Computed values

Crystal, Case, Functional, Remark, Result
gas-phase ion-pair dissociation e⁻ + Ti(O)H2 → TiH2⁺ (rearranged) + O⁻ + e⁻, -, PBE0-D3(BJ)//ωB97X-D3(BJ), not checked against measurements, thermochemical threshold energy at 0 K 12.20 eV
clean α-MoO3(010), "ligand transfer O* + NbF5 → O-NbF4* + F*, which hands F to a top Mo atom (originally bonded to 6 O), surface unit cell of 1.29 nm²", rev-vdW-DF2//r2SCAN+rVV10, not checked against measurements; a higher saddle may lie on the way; a lower path may exist; the slab may be too thin, activation barrier (from the adsorbed state) 1.04 eV; transition-state energy (relative to the separated reactants) 0.55 eV; reverse barrier 0.36 eV; overall barrier (largest rise from any state to a later one) 1.04 eV